Crystal & System & Functional & Remark & Smallest-magnitude principal value of the ²⁹Si hyperfine tensor [MHz] & Median-magnitude eigenvalue of A(²⁹Si) [MHz] & ²⁹Si HF tensor principal value A_ii (largest in magnitude) [MHz] \\
\hline
4H-SiC & F dopant on a C site complexed with a Ga dopant on a Si site, 4H polytype, charge +1, spin 1/2, on the hexagonal site of Si and the quasi-cubic site of C, about C1 symmetry, nucleus: Si with 4 C at 1.88 to 1.89 Å, 2.91 Å from the atom with the most spin & HSE06 hybrid DFT & this charge is never the stable one; the isotropic part lacks core polarization & -29.8 & -31.0 & -36.6 \\